Calculated properties

Pt$_{2}$CuGa (I4/mmm)
functional: MS-PBEl
remark: doubtful: it includes the strain energy of another functional's geometry
energy of formation: -0.52 eV/atom